First-principles data

Task: estimate the PET-OMat-S (machine-learned potential) result for the calcium nickel silicide CaNiSi₂ [Cmcm].
Answer: K0 91 GPa